Computed values

Cu$_{2}$InAlSeS$_{3}$ (space group P1, no. 1) | HISS | calculated E$_{g}$ (direct): 2.574 eV | hole eff. mass (directional harmonic avg.): 0.576 m_0
MgHg$_{2}$Te$_{3}$ (space group Imm2, no. 44) | GW (G0W0 from HSE06) | calculated E$_{g}$ (direct): 1.221 eV